- h-boron nitride, Be-C pair (BeB–CN), at the measured lattice, charge 0, spin 1, about C2v symmetry, nucleus: B with 3 N at 1.42 to 1.47 Å, 4.02 Å from the atom with the most spin, mean of 2 alike: DD-PBE0 on HSE06 geometries (remark: the ground state is unsure) ¹¹B Fermi contact term A_iso 3.62 MHz, ¹¹B anisotropic hyperfine constant b (A∥ = a + 2b) 0.92 MHz, nuclear quadrupole coupling constant of ¹¹B 3.69 MHz, spin density integrated over the atom's Voronoi cell 0.008 electrons